Simulation summary

CaSb₂O₄ (C2/m, No. 12) by r²SCAN+rVV10 → heat of formation -2.06 eV atom⁻¹
Ti₃C₂O (C2/m, No. 12) by r2SCAN → heat of formation -1.66 eV atom⁻¹
W0.5Cr0.5 (Im-3m), random alloy by r2SCAN → heat of formation 0.17 eV atom⁻¹
CuIn₀.₃₅Al₀.₆₅Te₂ (I4̄2d, No. 122), disordered solid solution by r²SCAN+rVV10 → heat of formation -0.37 eV atom⁻¹
CaV0.75Fe0.25O3 (Pnma), random alloy by r²SCAN+U → heat of formation -2.81 eV atom⁻¹
kesterite ZnAg₂GeSe₄ by r2SCAN → heat of formation -0.40 eV atom⁻¹
Ba₅Nb₂Ta₂O₁₅ (P3̄m1, No. 164), disordered solid solution by r2SCAN → heat of formation -3.26 eV atom⁻¹
Pd0.25Rh0.75Te (P63/mmc), random alloy by r2SCAN → heat of formation -0.34 eV atom⁻¹
Pb₄AgO₄Cl (P4/n, No. 85) by r²SCAN+rVV10 → heat of formation -1.16 eV atom⁻¹
In0.964La0.036P (F-43m), random alloy by r²SCAN+rVV10 → heat of formation -0.37 eV atom⁻¹
InGaBi2 (C2/m) by r²SCAN+rVV10 → heat of formation 0.06 eV atom⁻¹
U2PtC2 (I4/mmm) by r2SCAN → heat of formation -0.49 eV atom⁻¹
Sr₀.₇₆₂Ba₀.₂₃₈TiO₃ (Pm3̄m, No. 221), disordered solid solution by r2SCAN → heat of formation -3.44 eV atom⁻¹
ordered CdSe₀.₅S₀.₅ (P3m1, No. 156) by r²SCAN+rVV10 → heat of formation -0.75 eV atom⁻¹
AgSn2Te4 (R-3m) by r²SCAN+rVV10 → heat of formation -0.20 eV atom⁻¹
Lu₁.₇₅Gd₀.₂₅O₃ (Ia3̄, No. 206), disordered solid solution by r2SCAN → heat of formation -3.84 eV atom⁻¹